r2SCAN+rVV10 predicts that the reaction GeCl4(g) + H* → GeCl3* + HCl(g) (exchange with a surface group; the two bonds swap partners) at a surface Ge atom next to Si on H:Si(001)-2×1 (calculated in a cell of 2.36 square nanometers) (remark: its k-points omit Γ, so the gap may be too wide) has a highest occupied orbital energy E_HOMO of the unreacted slab (vacuum level at zero) of -5.38 eV, an E_LUMO − E_vac of the slab before reaction of -3.39 eV, a position of the slab's highest filled level on the vacuum scale following the reaction and release of any volatile product of -5.71 eV and a vacuum-referenced LUMO level of the slab after the step and desorption of any gaseous product of -3.73 eV.
ωB97M-V/C-PCM//B3LYP-D4 gives the GeH2(SiH3)-SiH3 + H2O2 reaction in water (Ge–Si bond oxidation, cluster model of SiGe) (no further explicit waters, etchant at 1 mol/L, one-step oxidation) (remark: this method missed its lab check; ωB97M-V's barriers for Ge and SiGe are far above those from measured etch rates) a free energy of activation ΔG_act (25 °C, max. rise from reactants or any prior minimum) of 169.0 kJ/mol and a log10(k_Eyring/s⁻¹) per bond at 25 °C with 1 mol/L etchant of -16.8.
RPBE at r2SCAN's lattice predicts that the C_{Al}-La_{Al} associate in α-Al2O3 (charge +1, C1 symmetry, local vibrational mode: the highest of 3) (remark: its lab check passed, but had no case like this) has a mode frequency (harmonic) of 1420 cm-1.
a mean-field microkinetic model on RPBE//rev-vdW-DF2 (worse than guessing on published processes) gives MoCl5/SiCl4/H2 thermal ALD of MoSi2 on Mo/Si-terminated tetragonal MoSi2(110) (doses: 10 Pa for 2 s then 100 Pa for 10 s then 100 Pa for 10 s, with 5 s purges) (remark: this model missed its lab check; no growth of MoSi2; that may be false, as this functional puts deposition too far uphill) a net areal density of Mo atoms added per cycle at 100 °C of 0.00 atoms/nm², a net areal density of Si atoms added per cycle at 100 °C of 0.00 atoms/nm², a net areal density of Mo atoms added per cycle at 200 °C of 0.00 atoms/nm², a net areal density of Si atoms added per cycle at 200 °C of 0.00 atoms/nm², a net areal density of Mo atoms added per cycle at 300 °C of -0.025 atoms/nm² and a net areal density of Si atoms added per cycle at 300 °C of -0.051 atoms/nm².
HSE06 (partly with r2SCAN force constants) + T-matrix and Boltzmann transport gives a vanadium atom occupying a Si lattice site in β-Si3N4 (defect charge +1, conc. 1E20 cm-3, w/o free-carrier scattering, directional avg.) (remark: the same calculation in r2SCAN missed its lab check on dopants that give free carriers; the defect's scattering is probably a little low; this method makes the pure crystal's conductivity far too high) a lattice thermal conductivity κL at 200 K of 188 W m⁻¹ K⁻¹, a lattice thermal conductivity κL at 400 K of 93.8 W m⁻¹ K⁻¹ and a lattice thermal conductivity κL at 600 K of 63.0 W m⁻¹ K⁻¹.
HSE06 hybrid DFT gives the Se_{Si}-H_{i} associate in Si (lowest formation energy configuration for each q) a formation energy change ΔE_form of the defect in charge state 0 for a -1.5% hydrostatic change in cell volume of 73 meV and a formation energy change ΔE_form of the defect in charge state 0 for a +1.5% hydrostatic change in cell volume of -76 meV.
r2SCAN+rVV10 gives the etch step *In + *PH2 + HBr(g) → *In-Br + PH3(g) (HBr turning PH2 into PH3; once the site has reacted with 2 HBr) on pristine InP(110) surface (simulation cell with a 1.47 nm² cross-section parallel to the surface) (remark: not checked against measurements; the reference surface relaxed to a lower form) an adsorption energy of the reactant in the initial state, negative when bound of -0.36 eV, a reaction energy at infinite separation of both reactants and products of -0.62 eV and a reaction energy with products still adsorbed, relative to the separated reactants of -1.84 eV.
ωB97M-V//ωB97X-D3(BJ) predicts that the gas-phase dissociative electron attachment e⁻ + Cu(dmae)2 → Cu(dmae)⁻ + dmae (dmae: 2-dimethylaminoethoxo) (remark: not checked against measurements) has an Eth (thermochemical, 0 K) of 3.29 eV.
TASK gives Si on C's site near the interface of nitrided SiO2 on the polar faces of 4H-SiC (3.1 Å into the 4H-SiC from interface 2, the C face, (000-1), of 4H-SiC against nitrided SiO2, at a site bonded to 4 Si) (remark: one site in one model; one charge is only metastable; not converged with the cell's size; a broken-symmetry spin state; the same calculation in HSE06 missed its lab check) a +2/+1 trap level above the valence band edge of 4H-SiC of -0.08 eV.
optB88-vdW//rev-vdW-DF2 gives the surface step BHOC(CH3)(CHC(CH3)(O))* → BOC(CH3)(CHC(CH3)(O))* + H* on the Mo(111) surface (remark: not checked against measurements) a reaction energy E_rxn, non-interacting separate adsorbates of -0.08 eV.
r2SCAN meta-GGA predicts that Ta on Si's site at the Si core of the Lomer edge dislocation in SiC (F-43m) (Burgers vector 1/2⟨110⟩, line along ⟨110⟩, glide plane (001), core structure: 5/7 ring, one defect per 12.3 Å of line) (remark: this method missed its lab check in Si; the crystal between the cell's cores is strongly sheared) has a segregation energy to the dislocation with EF at VBM + 0.34 eV, sign chosen so that positive means attraction of 1.47 eV and a segregation energy to the dislocation with EF at VBM + 1.66 eV, sign chosen so that positive means attraction of 1.47 eV.
r2SCAN ΔSCF on r2SCAN+rVV10 geometries gives an O atom (bonded to O, and to N of the surface) of intact adsorbed O2 on pristine GaN(10-10) (at a coverage of 1.01/nm²) (remark: its lab check passed, but had no case like this; less sure, as electrons probably drifted into a level that the hole pulls down) an O 1s binding energy (referenced to the vacuum level of the adsorbate-free surface, calibrated to one measured line) of 537.97 eV.
r2SCAN with HSE06 band edges predicts that Cr on In's site in InAl3As4 (P-43m) (an ordered alloy) (remark: such peaks were too low in GaN; this method missed its lab check on levels) has an Eem (radiative h⁺ capture, initial charge -1) of 1.05 eV.
LAK ΔSCF on r2SCAN geometries predicts that an O atom (neighbours Ga at 1.84 Å (which has 4 O), Zn at 1.87 Å (3 O), Zn at 1.91 Å (4 O); 3.13 Å from the defect) at an O vacancy holding one H (charge +1; as H on metal; the missing O was bonded to 1 Ga and 2 Zn; nearest metals Ga at 1.7 Å, Zn at 2.0 Å, Zn at 2.2 Å, Zn at 2.9 Å and Zn at 3.8 Å) in amorphous gallium zinc oxide with an atomic Ga:Zn ratio of 1:1 (remark: not checked against measurements; a learned potential made the glass; without the cell's charged background, about 0.2 eV higher per unit of positive charge) has a ΔBE(O 1s) relative to the O mean in the defect-free film of -0.55 eV.
PBE0-D3(BJ) on r2SCAN+rVV10 geometries gives the reaction Y-O + H2 → Y-H + H-O of one molecule with one Y-O bond in a-Y2O3 (arithmetic mean across 2 typical bonds) (remark: the same calculation in r2SCAN+rVV10 missed its lab check on reaction energies; a learned potential made the glass; the search is unsure in glasses with a metal; many such bonds gave no path; at some sites the attacked bond doesn't fully break) an overall reaction energy from the free gas molecule and guest-free glass to the product (negative if downhill) of 0.71 eV.
r2SCAN meta-GGA predicts that rhodium at the coincidence interface joining Cu(111) to bcc Ta(110) (most stable site, solute coverage 1 per 0.78 nm², surface-cell ratio 14:10, rotation angle 10.2°, Ta strain 3.1% and -2.7%) (remark: an idealized interface, with no sites tried inside the Ta) has a r_min(Rh–Ta) measured from the solute of 2.52 Å, a r_min(Rh–Cu) measured from the solute of 2.54 Å, a Rh solute charge from Bader analysis of -0.79 e and a V_Voronoi of the Rh solute of 13.6 Å³.